Relaxed structures from a DFT study of the reaction O-H* + Zr(NMe2)4 → O-Zr(NMe2)3* + HNMe2 (first ligand exchange) on chlorinated α-Al2O3(0001), with 5.1 terminal Cl and 5.1 bridging OH per nm²

They can include metastable forms and reference structures, such as a clean host or a free molecule. Learned potentials proposed many of the starting structures, and made any amorphous part.

A slab (Al56C8Cl14H38N4O84Zr), relaxed in r2SCAN+rVV10 with the first 49 atoms held:
205
Lattice="12.5758 0 0 -6.2879 10.891 0 0 0 32.5" pbc="T T F"
Cl 7.958 1.451 6
Cl 3.473 2.996 6
Cl -1.035 4.543 6
Cl 7.07 6.114 6
Cl 2.557 7.667 6
Cl -1.926 9.218 6
Cl 6.163 10.778 6.001
H 1.761 1.189 7.833
H 9.84 2.75 7.829
H 5.354 4.301 7.833
H 0.86 5.86 7.831
H -3.632 7.416 7.831
H 4.453 8.972 7.831
H -0.038 10.528 7.832
Al 7.937 1.525 8.087
Al 3.446 3.079 8.087
Al -1.046 4.635 8.087
Al 7.04 6.192 8.087
Al 2.547 7.748 8.087
Al -1.944 9.303 8.087
Al 6.141 10.86 8.087
O 1.212 1.088 8.631
O 9.296 2.645 8.631
O 4.805 4.2 8.631
O 0.312 5.756 8.629
O -4.177 7.312 8.631
O 3.905 8.868 8.629
O -0.585 10.424 8.63
O 10.987 0.624 8.8
O 3.785 1.535 8.829
O 6.496 2.179 8.801
O -0.706 3.09 8.828
O 2.005 3.735 8.8
O 7.377 4.646 8.828
O -2.487 5.291 8.801
O 2.886 6.202 8.827
O 5.598 6.847 8.8
O -1.605 7.758 8.828
O 1.106 8.403 8.801
O 6.479 9.314 8.828
O -3.385 9.959 8.801
O 1.988 10.87 8.827
Al 5.338 1.126 9.641
Al 0.847 2.682 9.64
Al 8.931 4.238 9.641
Al 4.44 5.794 9.639
Al -0.051 7.349 9.64
Al -4.543 8.906 9.641
Al 3.542 10.462 9.64
Al 2.735 0.522 9.99
Al 10.819 2.076 9.985
Al 6.327 3.632 9.987
Al 1.837 5.187 9.986
Al -2.654 6.744 9.987
Al 5.43 8.299 9.985
Al 0.936 9.856 9.985
O 4.306 0.078 10.885
O 6.744 0.544 10.912
O 9.607 0.964 10.92
O -0.183 1.635 10.876
O 2.257 2.106 10.916
O 5.117 2.518 10.924
O 7.902 3.189 10.879
O 10.34 3.658 10.913
O 0.629 4.076 10.925
O 3.408 4.747 10.879
O 5.848 5.214 10.91
O 8.713 5.633 10.921
O -1.081 6.3 10.885
O 1.354 6.769 10.908
O 4.219 7.187 10.92
O 7.005 7.858 10.88
O -3.133 8.326 10.916
O -0.273 8.744 10.923
O 2.51 9.415 10.876
O 4.95 9.88 10.905
O -4.762 10.298 10.923
Al 12.559 0.005 11.727
Al 8.069 1.558 11.734
Al 3.582 3.12 11.746
Al -0.909 4.667 11.742
Al 7.173 6.225 11.733
Al 2.679 7.782 11.728
Al -1.809 9.337 11.741
Al 5.401 1.032 12.246
Al 0.919 2.59 12.248
Al 9.007 4.138 12.243
Al 4.505 5.703 12.245
Al 0.019 7.245 12.249
Al -4.472 8.81 12.246
Al 3.609 10.363 12.238
O 7.473 4.739 13.049
O 8.356 0.071 13.057
O 11.219 0.481 13.053
O 1.095 0.953 13.09
O 3.865 1.631 13.069
O 6.732 2.041 13.064
O 9.176 2.508 13.107
O -0.626 3.185 13.053
O 2.238 3.602 13.089
O 4.676 4.068 13.087
O -2.249 5.156 13.073
O 0.196 5.617 13.116
O 2.958 6.292 13.053
O 5.838 6.716 13.065
O 8.282 7.179 13.107
O -1.518 7.851 13.064
O 1.339 8.268 13.059
O 3.782 8.737 13.092
O 6.565 9.399 13.062
O -3.146 9.823 13.079
O -0.71 10.291 13.114
Al 2.659 0.527 13.999
Al 10.754 2.062 14.006
Al 6.249 3.628 13.975
Al 1.767 5.179 14.036
Al -2.722 6.737 13.994
Al 5.35 8.291 14.01
Al 0.864 9.844 13.994
Al 8.137 1.462 14.334
Al -0.837 4.57 14.342
Al 7.253 6.133 14.332
Al 2.735 7.687 14.314
Al -1.733 9.241 14.348
Al -6.231 10.8 14.317
Al 3.64 3.05 14.358
O 5.201 2.618 15.137
O 6.086 5.069 15.141
O 4.276 7.289 15.129
O 6.976 0.412 15.195
O 9.685 1.052 15.168
O -0.33 1.516 15.244
O 2.498 1.981 15.217
O -2.002 3.53 15.193
O 0.702 4.142 15.182
O 8.807 5.718 15.173
O 1.585 6.654 15.197
O -2.893 8.191 15.198
O -0.174 8.816 15.167
O 5.194 9.759 15.19
O -4.68 10.393 15.153
O 7.763 3.052 15.337
O 2.376 9.296 15.303
O 3.314 4.649 15.371
O -1.192 6.171 15.354
O 6.878 7.703 15.372
O -2.101 10.839 15.379
Al 5.534 1.088 15.887
Al 1.038 2.6 15.936
Al 9.118 4.157 15.89
Al 4.679 5.771 15.883
Al -4.358 8.842 15.883
Al 3.738 10.392 15.879
Al 0.161 7.279 15.961
H -0.785 1.383 16.097
H 7.211 2.957 16.133
H -1.808 6.076 16.1
H 1.818 9.223 16.094
H -2.691 10.759 16.149
H 2.751 4.636 16.215
H 6.399 7.485 16.211
H -1.389 9.135 17.409
Cl 5.341 6.309 17.826
N -0.086 7.481 17.822
Cl 0.591 1.975 17.918
Cl 2.012 4.981 17.934
H -2.146 6.834 17.856
H 0.257 9.582 17.906
Cl 5.528 1.348 17.977
Cl 8.997 4.113 17.991
H -0.923 5.533 18.037
Cl -4.317 8.95 17.985
Cl 3.537 10.31 17.974
C -0.554 8.87 18.065
C -1.162 6.572 18.277
H -0.896 8.975 19.092
H -1.312 6.642 19.367
H -0.678 4.066 19.58
Zr 1.284 6.677 19.846
H 1.687 9.686 19.938
H 4.824 5.501 20.368
H 4.998 7.955 20.358
N 3.206 6.859 20.497
H 0.151 10.33 20.51
C -0.438 4.097 20.642
H 3.244 4.745 20.571
H 3.553 8.93 20.624
C 0.949 9.609 20.742
H 0.015 3.128 20.893
C 3.851 5.606 20.862
C 4.029 7.985 20.875
N 0.44 8.258 20.869
N 0.461 5.185 20.952
H -1.379 4.179 21.206
H -1.493 8.845 21.5
H 1.435 9.945 21.669
C -0.648 8.215 21.824
H 4.019 5.553 21.948
H -1.013 7.196 21.948
H 4.233 7.984 21.957
C 0.893 5.14 22.34
H 1.433 4.21 22.563
H 1.552 5.981 22.573
H -0.333 8.592 22.809
H 0.033 5.198 23.021

A slab (Al56C8Cl14H38N4O84Zr), relaxed in r2SCAN+rVV10 with the first 49 atoms held:
205
Lattice="12.5758 0 0 -6.2879 10.891 0 0 0 32.5" pbc="T T F"
Cl 7.958 1.451 6
Cl 3.473 2.996 6
Cl -1.035 4.543 6
Cl 7.07 6.114 6
Cl 2.557 7.667 6
Cl -1.926 9.218 6
Cl 6.163 10.778 6.001
H 1.761 1.189 7.833
H 9.84 2.75 7.829
H 5.354 4.301 7.833
H 0.86 5.86 7.831
H -3.632 7.416 7.831
H 4.453 8.972 7.831
H -0.038 10.528 7.832
Al 7.937 1.525 8.087
Al 3.446 3.079 8.087
Al -1.046 4.635 8.087
Al 7.04 6.192 8.087
Al 2.547 7.748 8.087
Al -1.944 9.303 8.087
Al 6.141 10.86 8.087
O 1.212 1.088 8.631
O 9.296 2.645 8.631
O 4.805 4.2 8.631
O 0.312 5.756 8.629
O -4.177 7.312 8.631
O 3.905 8.868 8.629
O -0.585 10.424 8.63
O 10.987 0.624 8.8
O 3.785 1.535 8.829
O 6.496 2.179 8.801
O -0.706 3.09 8.828
O 2.005 3.735 8.8
O 7.377 4.646 8.828
O -2.487 5.291 8.801
O 2.886 6.202 8.827
O 5.598 6.847 8.8
O -1.605 7.758 8.828
O 1.106 8.403 8.801
O 6.479 9.314 8.828
O -3.385 9.959 8.801
O 1.988 10.87 8.827
Al 5.338 1.126 9.641
Al 0.847 2.682 9.64
Al 8.931 4.238 9.641
Al 4.44 5.794 9.639
Al -0.051 7.349 9.64
Al -4.543 8.906 9.641
Al 3.542 10.462 9.64
Al 2.737 0.519 9.988
Al 10.819 2.077 9.983
Al 6.326 3.631 9.983
Al 1.836 5.19 9.988
Al -2.654 6.745 9.987
Al 5.428 8.299 9.985
Al 0.938 9.854 9.988
O 4.31 0.074 10.887
O 6.744 0.544 10.91
O 9.61 0.965 10.918
O -0.185 1.637 10.878
O 2.255 2.103 10.912
O 5.118 2.52 10.918
O 7.9 3.191 10.873
O 10.342 3.66 10.91
O 0.626 4.076 10.924
O 3.406 4.748 10.882
O 5.845 5.212 10.908
O 8.711 5.633 10.92
O -1.082 6.306 10.885
O 1.358 6.772 10.919
O 4.216 7.184 10.923
O 7.004 7.857 10.878
O -3.131 8.325 10.918
O -0.27 8.743 10.931
O 2.509 9.413 10.88
O 4.949 9.881 10.909
O -4.76 10.3 10.921
Al 12.561 0.004 11.728
Al 8.072 1.559 11.725
Al 3.581 3.115 11.73
Al -0.911 4.675 11.739
Al 7.169 6.224 11.728
Al 2.681 7.787 11.746
Al -1.806 9.334 11.753
Al 5.412 1.017 12.246
Al 0.914 2.593 12.243
Al 9.004 4.145 12.236
Al 4.5 5.699 12.243
Al -4.469 8.806 12.242
Al 3.607 10.365 12.246
Al 0.022 7.255 12.259
O 8.35 0.069 13.047
O 3.872 1.626 13.049
O 7.465 4.739 13.049
O 6.569 9.405 13.048
O 11.225 0.491 13.063
O 1.087 0.958 13.092
O 6.727 2.046 13.058
O 9.172 2.52 13.087
O -0.622 3.183 13.07
O 2.237 3.604 13.075
O 4.678 4.067 13.096
O -2.253 5.157 13.066
O 0.194 5.616 13.102
O 2.964 6.292 13.08
O 5.832 6.709 13.056
O 8.283 7.177 13.107
O -1.515 7.859 13.079
O 1.336 8.266 13.096
O 3.784 8.723 13.086
O -3.146 9.822 13.074
O -0.702 10.285 13.135
Al 2.66 0.516 13.971
Al 10.739 2.079 14.003
Al 6.252 3.625 13.988
Al 1.751 5.191 14.026
Al -2.716 6.738 14.009
Al 5.35 8.286 13.984
Al 0.879 9.841 14.058
Al 8.129 1.468 14.304
Al 3.643 3.024 14.322
Al -0.843 4.591 14.341
Al 7.249 6.126 14.321
Al -6.234 10.805 14.32
Al 2.741 7.693 14.354
Al -1.729 9.24 14.369
O 9.672 1.07 15.11
O -4.677 10.404 15.146
O 6.983 0.432 15.184
O 2.495 1.963 15.164
O 5.19 2.617 15.154
O -1.999 3.541 15.197
O 0.703 4.155 15.181
O 6.087 5.079 15.159
O 8.795 5.721 15.176
O 1.565 6.65 15.224
O 4.3 7.268 15.169
O -2.92 8.21 15.209
O 5.193 9.736 15.156
O 7.755 3.061 15.311
O -1.201 6.203 15.294
O 6.855 7.714 15.307
O -0.195 8.843 15.251
O 2.423 9.331 15.307
O -0.319 1.483 15.37
O 3.276 4.613 15.357
O -2.109 10.851 15.367
Al 5.541 1.076 15.884
Al 1.045 2.59 15.881
Al 9.113 4.158 15.89
Al 4.651 5.718 15.886
Al -4.395 8.848 15.863
Al 3.78 10.448 15.871
H 7.231 2.948 16.124
H -1.782 6.104 16.069
Al 0.16 7.315 16.055
H 6.315 7.624 16.112
H -2.726 10.805 16.116
H 11.763 1.288 16.202
H 2.748 4.474 16.161
H 2.046 9.051 16.194
H -0.59 4.925 17.494
H -2.51 6.588 17.499
Cl 10.561 0.153 17.846
N -0.411 7.047 17.843
H -2.11 8.284 17.787
Cl 2.323 8.163 17.854
Cl -4.762 8.897 17.939
Cl 5.619 1.165 17.984
Cl 1.19 2.558 17.983
Cl 8.915 4.043 17.983
Cl 4.776 5.618 17.98
H 0.978 5.465 18.122
C -1.841 7.268 18.06
C -0.099 5.639 18.172
H -2.232 9.923 19.05
H -2.109 7.116 19.11
H -0.435 5.385 19.18
Zr 0.749 8.284 19.885
H 3.039 6.369 20.046
C -2.18 9.825 20.131
H 8.619 0.828 20.267
H 2.22 4.837 20.339
N -1.005 9.095 20.535
H -3.099 9.328 20.468
H 4.095 9.997 20.492
H -2.18 10.841 20.551
H 6.951 0.391 20.665
C 2.377 5.85 20.741
N 2.014 9.672 20.701
C 7.996 0.183 20.903
N 1.118 6.551 20.892
H 3.634 8.334 20.863
C 3.386 9.379 21.06
H 0.05 4.814 21.423
H 2.904 5.75 21.7
C 0.217 5.843 21.775
H -0.755 6.337 21.825
H 8.177 0.482 21.947
C -0.889 9.077 21.989
H 3.564 9.566 22.129
H 0.034 8.578 22.315
H -0.857 10.095 22.398
H -1.729 8.543 22.453
H 0.618 5.773 22.797

A slab (Al56C8Cl14H38N4O84Zr), relaxed in r2SCAN+rVV10 with the first 49 atoms held:
205
Lattice="12.5758 0 0 -6.2879 10.891 0 0 0 32.5" pbc="T T F"
Cl 7.958 1.451 6
Cl 3.473 2.996 6
Cl -1.035 4.543 6
Cl 7.07 6.114 6
Cl 2.557 7.667 6
Cl -1.926 9.218 6
Cl 6.163 10.778 6.001
H 1.761 1.189 7.833
H 9.84 2.75 7.829
H 5.354 4.301 7.833
H 0.86 5.86 7.831
H -3.632 7.416 7.831
H 4.453 8.972 7.831
H -0.038 10.528 7.832
Al 7.937 1.525 8.087
Al 3.446 3.079 8.087
Al -1.046 4.635 8.087
Al 7.04 6.192 8.087
Al 2.547 7.748 8.087
Al -1.944 9.303 8.087
Al 6.141 10.86 8.087
O 1.212 1.088 8.631
O 9.296 2.645 8.631
O 4.805 4.2 8.631
O 0.312 5.756 8.629
O -4.177 7.312 8.631
O 3.905 8.868 8.629
O -0.585 10.424 8.63
O 10.987 0.624 8.8
O 3.785 1.535 8.829
O 6.496 2.179 8.801
O -0.706 3.09 8.828
O 2.005 3.735 8.8
O 7.377 4.646 8.828
O -2.487 5.291 8.801
O 2.886 6.202 8.827
O 5.598 6.847 8.8
O -1.605 7.758 8.828
O 1.106 8.403 8.801
O 6.479 9.314 8.828
O -3.385 9.959 8.801
O 1.988 10.87 8.827
Al 5.338 1.126 9.641
Al 0.847 2.682 9.64
Al 8.931 4.238 9.641
Al 4.44 5.794 9.639
Al -0.051 7.349 9.64
Al -4.543 8.906 9.641
Al 3.542 10.462 9.64
Al 2.735 0.522 9.989
Al 10.819 2.076 9.985
Al 6.327 3.632 9.986
Al 1.837 5.187 9.986
Al -2.655 6.744 9.987
Al 5.43 8.299 9.985
Al 0.936 9.855 9.985
O 4.307 0.078 10.885
O 6.744 0.544 10.912
O 9.608 0.964 10.921
O -0.183 1.635 10.877
O 2.257 2.106 10.916
O 5.118 2.518 10.924
O 7.902 3.189 10.879
O 10.341 3.657 10.913
O 0.629 4.076 10.925
O 3.407 4.747 10.878
O 5.848 5.214 10.909
O 8.714 5.633 10.92
O -1.082 6.301 10.884
O 1.354 6.769 10.908
O 4.219 7.188 10.92
O 7.005 7.857 10.879
O -3.133 8.326 10.916
O -0.274 8.744 10.924
O 2.51 9.415 10.876
O 4.95 9.88 10.906
O -4.762 10.299 10.923
Al 12.56 0.004 11.727
Al 8.069 1.557 11.734
Al 3.582 3.12 11.744
Al -0.909 4.669 11.741
Al 7.173 6.224 11.734
Al 2.679 7.783 11.728
Al -1.809 9.337 11.743
Al 5.401 1.031 12.245
Al 0.918 2.59 12.246
Al 9.008 4.138 12.243
Al 4.505 5.704 12.244
Al 0.018 7.247 12.249
Al -4.471 8.808 12.246
Al 3.609 10.363 12.239
O 7.472 4.739 13.048
O 8.357 0.07 13.06
O 11.22 0.482 13.057
O 1.094 0.955 13.092
O 3.864 1.631 13.066
O 6.732 2.04 13.063
O 9.177 2.507 13.108
O -0.623 3.184 13.058
O 2.238 3.604 13.088
O 4.676 4.068 13.085
O -2.249 5.154 13.073
O 0.195 5.616 13.109
O 2.958 6.294 13.052
O 5.837 6.715 13.064
O 8.284 7.177 13.108
O -1.518 7.851 13.066
O 1.338 8.27 13.059
O 3.782 8.737 13.093
O 6.566 9.398 13.06
O -3.146 9.823 13.079
O -0.71 10.292 13.115
Al 2.66 0.525 13.997
Al 10.752 2.063 14.007
Al 6.249 3.628 13.975
Al 1.764 5.186 14.027
Al -2.72 6.735 14.002
Al 5.351 8.288 14.01
Al 0.862 9.844 13.996
Al 8.138 1.461 14.335
Al -0.837 4.573 14.341
Al 7.254 6.13 14.332
Al 2.734 7.688 14.316
Al -6.23 10.798 14.315
Al 3.64 3.051 14.353
Al -1.734 9.24 14.351
O 5.199 2.618 15.134
O 6.082 5.069 15.138
O 4.274 7.288 15.134
O 6.976 0.414 15.199
O 9.687 1.05 15.172
O 2.498 1.981 15.211
O -1.999 3.53 15.196
O 0.708 4.154 15.183
O 8.805 5.714 15.176
O 1.577 6.659 15.191
O -2.897 8.193 15.202
O -0.176 8.821 15.172
O 5.196 9.755 15.182
O -4.68 10.395 15.151
O -0.328 1.51 15.263
O 7.762 3.053 15.329
O -1.194 6.172 15.339
O 2.376 9.297 15.307
O 3.32 4.65 15.372
O 6.876 7.701 15.365
O -2.103 10.84 15.376
Al 5.531 1.09 15.884
Al 1.035 2.603 15.915
Al 9.118 4.154 15.895
Al 4.685 5.775 15.895
Al -4.365 8.842 15.883
Al 3.745 10.386 15.879
Al 0.152 7.281 15.967
H -0.8 1.389 16.108
H 7.216 2.958 16.13
H -1.784 6.067 16.107
H 1.816 9.22 16.096
H -2.688 10.755 16.149
H 2.748 4.651 16.196
H 6.406 7.48 16.21
H -1.589 9.028 17.513
H -2.165 6.709 17.709
Cl 5.404 6.318 17.821
N -0.149 7.468 17.816
H 0.073 9.578 17.788
Cl 0.634 2.147 17.94
Cl 5.505 1.354 17.974
Cl 8.958 4.062 17.991
Cl 2.111 5.204 17.957
Cl -4.379 8.964 17.983
Cl 3.615 10.278 17.975
H -0.895 5.485 18.095
C -0.666 8.829 18.069
C -1.209 6.522 18.234
H -0.889 8.964 19.13
H -1.462 6.65 19.29
H 1.199 10.343 19.309
Zr 1.502 6.835 19.866
H 1.373 3.752 20.324
H 4.963 5.246 20.39
H 5.218 7.679 20.397
C 1.137 10.127 20.371
H -0.341 3.512 20.643
H 3.362 4.534 20.59
N 3.392 6.642 20.617
N 1.158 8.707 20.632
H 3.821 8.694 20.776
H 0.221 10.596 20.759
C 4.001 5.359 20.908
N 0.328 5.496 20.872
H 1.988 10.627 20.856
C 0.551 4.066 20.966
C 4.284 7.727 20.975
H -1.729 5.367 21.314
H -1.012 6.963 21.58
C -0.824 5.889 21.658
H 0.778 3.761 21.998
H 4.187 5.247 21.986
H 4.558 7.683 22.04
C 1.199 8.478 22.075
H 1.3 7.412 22.316
H 2.057 8.987 22.532
H 0.283 8.837 22.565
H -0.693 5.649 22.723

A slab (Al56C8Cl14H38N4O84Zr), relaxed in r2SCAN+rVV10 with the first 49 atoms held:
205
Lattice="12.5758 0 0 -6.2879 10.891 0 0 0 32.5" pbc="T T F"
Cl 7.958 1.451 6
Cl 3.473 2.996 6
Cl -1.035 4.543 6
Cl 7.07 6.114 6
Cl 2.557 7.667 6
Cl -1.926 9.218 6
Cl 6.163 10.778 6.001
H 1.761 1.189 7.833
H 9.84 2.75 7.829
H 5.354 4.301 7.833
H 0.86 5.86 7.831
H -3.632 7.416 7.831
H 4.453 8.972 7.831
H -0.038 10.528 7.832
Al 7.937 1.525 8.087
Al 3.446 3.079 8.087
Al -1.046 4.635 8.087
Al 7.04 6.192 8.087
Al 2.547 7.748 8.087
Al -1.944 9.303 8.087
Al 6.141 10.86 8.087
O 1.212 1.088 8.631
O 9.296 2.645 8.631
O 4.805 4.2 8.631
O 0.312 5.756 8.629
O -4.177 7.312 8.631
O 3.905 8.868 8.629
O -0.585 10.424 8.63
O 10.987 0.624 8.8
O 3.785 1.535 8.829
O 6.496 2.179 8.801
O -0.706 3.09 8.828
O 2.005 3.735 8.8
O 7.378 4.646 8.828
O -2.487 5.291 8.801
O 2.886 6.202 8.827
O 5.598 6.847 8.8
O -1.605 7.758 8.828
O 1.106 8.403 8.801
O 6.479 9.314 8.828
O -3.385 9.958 8.801
O 1.988 10.87 8.827
Al 5.338 1.126 9.641
Al 0.847 2.682 9.64
Al 8.931 4.238 9.641
Al 4.44 5.794 9.639
Al -0.051 7.35 9.64
Al -4.543 8.906 9.64
Al 3.542 10.462 9.64
Al 2.737 0.519 9.988
Al 10.818 2.078 9.984
Al 6.326 3.632 9.983
Al 1.835 5.19 9.987
Al -2.653 6.744 9.987
Al 5.428 8.299 9.985
Al 0.937 9.855 9.987
O 4.309 0.074 10.888
O 6.743 0.544 10.909
O 9.608 0.965 10.919
O -0.185 1.637 10.879
O 2.255 2.104 10.913
O 5.117 2.52 10.918
O 7.901 3.192 10.874
O 10.344 3.661 10.913
O 0.626 4.074 10.925
O 3.405 4.748 10.88
O 5.845 5.212 10.908
O 8.713 5.633 10.922
O -1.082 6.305 10.885
O 1.358 6.772 10.916
O 4.216 7.184 10.922
O 7.006 7.856 10.879
O -3.131 8.324 10.918
O -0.271 8.743 10.93
O 2.508 9.415 10.878
O 4.948 9.881 10.906
O -4.76 10.3 10.92
Al 12.56 0.002 11.725
Al 8.069 1.56 11.725
Al 3.581 3.116 11.731
Al -0.909 4.675 11.743
Al 7.17 6.223 11.731
Al 2.681 7.789 11.742
Al -1.806 9.333 11.753
Al 5.409 1.017 12.246
Al 0.913 2.591 12.244
Al 9.006 4.146 12.238
Al 4.501 5.702 12.242
Al -4.466 8.804 12.243
Al 3.604 10.366 12.244
Al 0.023 7.255 12.259
O 7.467 4.743 13.049
O 6.57 9.402 13.046
O 8.347 0.071 13.053
O 11.223 0.488 13.058
O 1.09 0.956 13.095
O 3.868 1.627 13.051
O 6.725 2.043 13.054
O 9.173 2.52 13.089
O -0.62 3.183 13.077
O 2.235 3.604 13.081
O 4.675 4.071 13.093
O -2.252 5.156 13.075
O 0.195 5.612 13.097
O 2.963 6.292 13.074
O 5.835 6.711 13.057
O 8.287 7.178 13.116
O -1.514 7.856 13.076
O 1.338 8.266 13.087
O 3.784 8.723 13.077
O -3.146 9.817 13.076
O -0.7 10.286 13.136
Al 2.664 0.512 13.978
Al 10.739 2.078 14.004
Al 6.251 3.629 13.98
Al 1.749 5.196 14.019
Al -2.707 6.736 14.016
Al 5.346 8.286 13.98
Al 0.879 9.842 14.059
Al 8.123 1.467 14.308
Al 3.638 3.03 14.324
Al -0.839 4.596 14.35
Al 7.253 6.129 14.328
Al 2.735 7.693 14.345
Al -6.233 10.797 14.312
Al -1.719 9.233 14.368
O 9.669 1.076 15.119
O 5.189 2.625 15.14
O 5.193 9.736 15.149
O 6.976 0.44 15.21
O 2.495 1.967 15.177
O -1.997 3.547 15.213
O 0.711 4.159 15.192
O 6.086 5.083 15.157
O 8.801 5.719 15.189
O 1.561 6.643 15.215
O 4.294 7.275 15.154
O -2.906 8.202 15.217
O -0.182 8.838 15.238
O -4.68 10.399 15.153
O -0.334 1.479 15.337
O 7.743 3.066 15.277
O -1.164 6.203 15.308
O 6.862 7.714 15.329
O 2.421 9.338 15.284
O -2.115 10.848 15.349
O 3.287 4.62 15.37
Al 5.518 1.09 15.882
Al 1.029 2.581 15.866
Al 9.099 4.145 15.89
Al 4.656 5.736 15.886
Al -4.381 8.845 15.873
Al 3.775 10.442 15.858
H 7.227 2.965 16.097
H -1.76 6.084 16.067
Al 0.193 7.335 16.107
H 6.322 7.61 16.133
H -2.713 10.8 16.114
H 11.76 1.302 16.176
H 2.721 4.508 16.151
H 2.023 9.067 16.167
H -2.607 6.523 17.419
H -1.894 8.977 17.385
Cl 2.104 8.124 17.772
Cl 10.493 0.025 17.87
H -1.378 5.312 17.946
N -0.645 7.297 17.866
Cl 5.358 1.25 17.976
Cl 0.961 2.461 17.963
Cl 8.735 3.9 17.959
Cl 4.848 5.796 17.977
Cl -4.613 8.866 17.97
C -1.739 6.336 18.075
C -1.156 8.664 18.124
H -0.341 9.391 18.103
H 0.922 5.035 19.087
H -2.14 6.408 19.087
H -1.663 8.715 19.095
H 2.633 4.631 19.222
H 1.407 10.616 19.168
C 1.752 4.924 19.807
Zr 0.629 7.521 19.915
C 1.422 10.611 20.257
H 1.479 4.08 20.456
N 1.961 6.147 20.538
H 8.71 0.05 20.57
H 6.986 0.466 20.612
N 1.122 9.295 20.776
H 3.991 5.829 20.987
H -2.324 5.361 21.142
N -1.009 7.029 21.093
H -2.991 7.804 21.084
H -0.599 4.967 21.194
H -1.701 9.004 21.311
C -1.345 5.69 21.529
C 3.045 6.082 21.486
C -2.004 7.98 21.544
H 3.172 7.044 21.982
C 1.19 9.266 22.228
H 2.86 5.316 22.253
H -1.401 5.627 22.627
H -2.147 7.917 22.633
H 0.945 8.271 22.612
H 2.196 9.529 22.584
H 0.482 9.977 22.677
